{"formula": "Hg1 In2 S4", "sg": "Fd-3m, No. 227", "xc": "r2SCAN+rVV10", "calculated bandgap [eV]": 0.98, "observed": "band gap 2.0 eV (spinel)"}
{"formula": "Cl1 Sc1 Te1", "sg": "P4₂/mmc, No. 131", "xc": "r2SCAN+rVV10", "calculated bandgap [eV]": 0.85}